{"compound": "cubic C₄Ta₃Ti", "space_group": "Pm-3m, No. 221", "system": "Nb atom occupying a Ti lattice site, 1 of 4 replaced", "method": "PET-OMat-S (machine-learned potential)", "substitution energy [eV]": 1.0}
{"compound": "trigonal Al₂NP", "space_group": "P3m1, No. 156", "system": "Si atom occupying a P lattice site, 1 of 9 replaced", "method": "SCAN", "remark": "doubtful: it includes the strain energy of another functional's geometry", "substitution energy [eV]": 2.7}